Simulation summary

pristine Ir(111), surface Ir atom (bonded to 9 Ir, and to C of the adsorbate; 0.1 Å above the adsorbate-free surface's top heavy atom) beside intact adsorbed (1,3-cyclohexadiene)(methylcyclopentadienyl)iridium, adsorbate coverage of 0.98 per nm² by r²SCAN on r²SCAN+rVV10 geometries (remark: partly dissociated, with a bond stretched by over 18%) => ground-state QTAIM charge of Ir 0.08 e, net Bader charge of the core-ionized iridium atom, core-hole charge included -0.10 e